Computed values

CsRb2VTe4 (space group No. 62) was studied in DFT-HSE06, where its calculated band-gap energy equals 1.56 eV.